Crystal & Theory & Remark & Log10 of an upper bound on the rate constant in s⁻¹ (300 °C, in 100 Pa of N2) \\
\hline
gas-phase reaction Al(CH3CH(CH2)CH3)3 → Al(CH3CH(CH2)CH3)2(CH3CHCH2) + CH3 & a collision-limit estimate on ωB97M-V//PBE0-D3(BJ) with Lindemann falloff & not checked against measurements & -9.7 \\